DFT results

r2SCAN predicts that an H atom (neighbours Zn at 1.79 Å (which has 5 O), Zn at 1.82 Å (3 O); nearest O at 2.31 and 2.51 Å) at interstitial H (charge 0; as H on metal; nearest metals Zn at 1.8 Å, Zn at 1.8 Å, Zn at 2.8 Å, Ga at 3.1 Å and Ga at 3.1 Å) in low-density amorphous structure of InGaZnO4 at 5.53 grams per cubic centimetre (remark: a learned potential made the glass; the structure isn't a minimum in HSE06; this form is never the stable one in HSE06) has a net s spin on the atom (in its PAW sphere) of 0.179 electrons.